DFT results

tetragonal AlInLa2O2Sr4 (#139) by HISS => mean atomic volume 27 Å^3/atom
211 MAX phase AlCTa2 by SevenNet-0 (machine-learned potential) => mean atomic volume 15 Å^3/atom